Q: What does RPBE//r²SCAN+rVV10 give for the removal of one surface atom as SiI4(g) on Si(100)-(2×1) passivated with one H per dimer atom, in which 5.1 H/nm² have been swapped for I (1.18 nm² cell) (remark: not checked against measurements; an upper bound)?
A: The removal energy (at the easiest site found, with any ligands taken from the surface) is 4.78 eV.